GGA-PBE run on MgCdZnTe3 [P3m1], (11-20) surface, 4.5 Å film finished: average nearest-neighbor distance ⟨dNN⟩ = 2.681 Å, slab thickness between the outermost nuclei = 2.927 Å, minimum atomic pair distance r_min = 2.599 Å